Simulation summary

With r2SCAN meta-GGA, we obtain for a pair of substitutional Cl and F atoms on the Cu sublattice of copper (Fm-3m, no. 225) (108-site supercell, 2.83 Å apart, on lattice sites 3.57 Å apart, sharing 4 host neighbours) a shortest F-Cu distance of 2.20 Å and a displacement of F off the lattice site of 0.68 Å.